Computed values

- AuCu2I3 (space group P3m1), -1.2% uniaxial strain along [11-20]: GGA-PBEsol a-axis lattice constant 4.295 angstrom, lattice constant c 21.62 angstrom, mass density 6.842 g/cm3, average distance from each atom to its closest neighbor 2.604 angstrom, d_min(I–first shell) 2.574 angstrom, first-shell I bond distance (max.) 2.787 angstrom
- Zr3Co2Ga6 intermetallic (space group Pmmn): GGA-PBE a-axis lattice constant 5.400 angstrom, unit-cell parameter b 8.654 angstrom, lattice constant c 7.669 angstrom
- Sr3HfMn2O9 (space group P4mm), -1.5% biaxial strain in the (001) plane: r²SCAN a-axis lattice constant 3.890 angstrom, lattice constant c 11.79 angstrom, mass density 6.472 g/cm3, average distance from each atom to its closest neighbor 2.056 angstrom, d_min(Sr–first shell) 2.608 angstrom, first-shell Sr bond distance (max.) 3.067 angstrom
- indium scandium nitride InSc2N3 (space group P-3m1), +1.6% (0001) biaxial strain: GGA-PBE a-axis lattice constant 3.299 angstrom, lattice constant c 7.787 angstrom, mass density 5.585 g/cm3, average distance from each atom to its closest neighbor 2.286 angstrom, d_min(Sc–first shell) 2.267 angstrom, first-shell Sc bond distance (max.) 2.300 angstrom